r²SCAN predicts that Zr2In2N (space group R-3m, rhombohedral) (remark: without LO-TO splitting) has a highest phonon wavenumber at q = 0 (without LO–TO splitting) of 508 cm-1.
PBEsol gives Sn2CSi5 (space group P-42m, tetragonal) a compression modulus of 85 GPa.